DFT results

Crystal, Symmetry, Method, net spin moment [μB per atom]
monoclinic NpO8S2, #12, r2SCAN+U, 0.27
GdLu7O12, I212121, r2SCAN, 0.35
orthorhombic Cr4GaN3, #63, r2SCAN, 0.00
monoclinic Ge6Mg7Y4, #12, r2SCAN, 0.04
cubic MoV4Zr, #216, r2SCAN, 0.05
tetragonal LaSc2Zn3, #123, r2SCAN, 0.08
FeVO4, Cmcm, r2SCAN+U, 0.00
monoclinic F6MoNa, #12, r2SCAN+U, 0.12
triclinic C7H11ClCuN2O, #2, r2SCAN+rVV10, 0.00
orthorhombic EuIrSn2, #63, r2SCAN, 0.00
Ba3Nb2MoO9, P-3m1, r2SCAN+U, 0.13
tetragonal AlHf2NTi, #123, r2SCAN, 0.00
cubic Br6NiTl2, #225, r2SCAN+U+rVV10, 0.01
monoclinic Cl5PuTl, #15, r2SCAN+rVV10, 0.57
monoclinic Br8HgNpTl2, #10, r2SCAN+U, 0.25
BiMg30FeO32, P4/mmm, r2SCAN+U, 0.05
triclinic Cl6CrCu2, #2, r2SCAN+U+rVV10, 0.00
trigonal HgI6MgU, #149, r2SCAN+rVV10, 0.22
rhombohedral K4La3PaS8, #166, r2SCAN+rVV10, 0.00
trigonal IrO6PdRh, #163, r2SCAN, 0.22
triclinic Cl12Tl5V2, #2, r2SCAN+U+rVV10, 0.00
orthorhombic Fe5Mn5Si6, #38, r2SCAN, 1.52
trigonal NiO9Ru2Sr3, #164, r2SCAN+U, 0.00
Cs2MoBr2F4, I4/mmm, r2SCAN+U+rVV10, 0.00
cubic Cu3O12Ru4, #204, r2SCAN, 0.37
NaLi2Fe(CO3)(PO4), P21, r2SCAN+U, 0.00
orthorhombic Co2Ga3La, #63, r2SCAN, 0.00
hexagonal Al9CaCr2, #191, r2SCAN, 0.00
triclinic Cl8Cu2OsRb, #2, r2SCAN+U+rVV10, 0.25
cubic Ba2LaO6Pd, #225, r2SCAN, 0.10
tetragonal Al4FeMn3, #123, r2SCAN, 0.07
NiCoP4O12, C2/c, r2SCAN+U, 0.00